First-principles data

Within r²SCAN+rVV10, one Ne atom in borophosphosilicate glass (Si28B6P4O75, B:P:Si = 3:2:14) (migration saddle point at a single cell's bottleneck, within a ring of 7 Si, 1 B, 3 P and 11 O, nearest atom of the unperturbed glass 2.42 Å from the center, Ne–O the shortest contact at 2.53 Å) (remark: the glass is a bond-switching model) is found to have a Bader charge on Ne of -0.02 e, a largest shift in position of a host atom of 0.29 Å and a deformation energy of the glass of 0.07 eV. Within r²SCAN+rVV10, one Ne atom in porous methylated silica glass (SiCOH) containing two CH3 groups per three Si (modeled by Si27C18O45H54) (lowest-energy interstitial site of one cell, centre 2.46 Å from the nearest pristine host atom, shortest contact with the host Ne···H 2.54 Å, static configuration) (remark: the glass is a bond-switching model) is found to have a Bader charge on Ne of -0.01 e, a largest shift in position of a host atom of 0.08 Å and a deformation energy of the glass of 0.00 eV. One Ne atom in hydrogenated amorphous silicon carbide (SiC:H) with 42% H (modelled as Si40C44H60) (at one cell's lowest site, centred 2.13 Å from the nearest atom of the undisturbed glass, closest contact Ne to H 2.15 Å, at rest) was studied in r²SCAN+rVV10 (remark: the glass is a bond-switching model), where its Bader charge on Ne equals -0.03 e, its largest shift in position of a host atom equals 0.10 Å and its deformation energy of the glass equals 0.01 eV. One Ne atom in densified vitreous SiO2 (at one cell's lowest site, centred 3.02 Å from the nearest atom of the undisturbed glass, closest contacts Ne to O 3.03 Å and Ne to O 3.05 Å, at rest) was studied in r²SCAN+rVV10 (remark: the glass is a bond-switching model), where its Bader charge on Ne equals -0.02 e, its largest shift in position of a host atom equals 0.01 Å and its deformation energy of the glass equals 0.00 eV. Within r²SCAN+rVV10, one Ne atom in ZrO2 glass (transition state with closest guest–host pair Ne···O at 2.07 Å, in one cell's bottleneck, bounded by a ring of 4 Zr plus 4 O and centred 1.56 Å from the nearest atom of the glass without the guest) (remark: a learned potential made the glass) is found to have a Bader charge on Ne of -0.05 e, a largest shift in position of a host atom of 0.63 Å and a deformation energy of the glass of 1.17 eV. One Ne atom in SiBCN (amorphous, 8 at% H, model formula Si28B24N54C8H10) (at one cell's bottleneck, in a ring of 6 Si, 3 B, 2 C and 7 N atoms, centred 1.53 Å from the nearest atom of the undisturbed glass, closest contact Ne to H 1.89 Å, at the transition state) was studied in r²SCAN+rVV10 (remark: the glass is a bond-switching model), where its Bader charge on Ne equals -0.04 e, its largest shift in position of a host atom equals 0.49 Å and its deformation energy of the glass equals 0.14 eV. One Ne atom in amorphous fluorinated silicon oxide (SiOF) with 7 at.% fluorine (simulation cell Si36F8O68) (at the saddle point, passing through a ring of 8 Si and 8 O at one cell's bottleneck, centered 1.78 Å from the nearest atom of the glass before gas insertion, closest approach Ne to F 2.37 Å) was studied in r²SCAN+rVV10 (remark: the glass is a bond-switching model; the top is approximate, as no saddle converged), where its Bader charge on Ne equals -0.02 e, its largest shift in position of a host atom equals 0.67 Å and its deformation energy of the glass equals 0.23 eV. One Ne atom in AlN glass (transition state with closest guest–host pair Ne···N at 2.22 Å, in one cell's bottleneck, bounded by a ring of 5 Al plus 5 N and centred 1.32 Å from the nearest atom of the glass without the guest) was studied in r²SCAN+rVV10 (remark: a learned potential made the glass; bonds of the glass change), where its Bader charge on Ne equals -0.11 e, its largest shift in position of a host atom equals 1.44 Å, its deformation energy of the glass equals 1.78 eV and its residual strain energy E_strain after removing the gas equals 0.04 eV. Within r²SCAN+rVV10, one Ne atom in amorphous silicon oxycarbide with 9% C and no H (modelled as Si42C10O64) (at one cell's lowest site, centred 3.03 Å from the nearest atom of the undisturbed glass, closest contact Ne to O 3.04 Å, at rest) (remark: the glass is a bond-switching model) is found to have a Bader charge on Ne of -0.01 e, a largest shift in position of a host atom of 0.01 Å and a deformation energy of the glass of 0.00 eV. Within r²SCAN+rVV10, one Ne atom in OSG (SiCOH) with one methyl group per three Si atoms (modeled as Si30C10O55H30) (at the saddle point, passing through a ring of 9 Si and 9 O at one cell's bottleneck, centered 2.15 Å from the nearest atom of the glass before gas insertion, closest approach Ne to H 2.27 Å) (remark: the glass is a bond-switching model) is found to have a Bader charge on Ne of -0.03 e, a largest shift in position of a host atom of 0.14 Å and a deformation energy of the glass of 0.02 eV.